Computed values

With r2SCAN, we obtain for intermetallic Ni5CuZn4 in P4/mmm, No. 123 a ρ × λ (worst axis) of 16.7 ×10⁻¹⁶ Ω m².